Computed values

According to PBEsol+SOC, AuTiCl6 in P-1 has a D(E) averaged from about 0.2 eV below to about 0.2 eV above E_F of 0.499 states/eV per atom, a highest spin magnetic moment among all atomic sites of 0.163 Bohr magnetons and a max. abs. orbital moment on a single atom of 0.097 Bohr magnetons.